{"formula": "Al2Ga2N3Sb", "sg": "#6", "case": "-0.75% (001) biaxial strain", "xc": "DFT (r2SCAN)", "a [angstrom]": 4.493, "lattice parameter b [angstrom]": 3.167, "unit-cell parameter c [angstrom]": 8.274, "mass density [g/cm³]": 5.040, "mean nearest-neighbour distance [angstrom]": 1.997, "min. N–1NN distance [angstrom]": 1.812}